{"compound": "reaction Sc(acac)3* → Sc(acac)2* + acac* on Al/Sc-terminated Al3Sc(111) precovered with 3.4 C2H5 per nm²", "system": "2.03 nm² cell, acac: acetylacetonate", "method": "harmonic transition-state theory on rev-vdW-DF2", "remark": "this method missed its lab check on clean surfaces' barriers; the layer rearranges into a higher form than its reference, and a lower one may exist; DFT didn't follow the whole path; may be too fast, as any rise to the separated fragments isn't counted", "log10 of the forward rate constant in s⁻¹ at 200 °C": 4.3, "log10 of the forward rate constant in s⁻¹ at 300 °C": 5.9, "log10 of the forward rate constant in s⁻¹ at 400 °C": 7.0}